At the r²SCAN level, W at the Σ19 (116)[1-10] symmetric tilt grain boundary in bcc Mo (substituting for Mo 3.7 Å from the boundary plane, one solute atom per 0.61 nm²) (remark: this method missed its lab check) shows an energy change on moving the solute from a substitutional site in bulk Mo to the segregation site of 0.02 eV.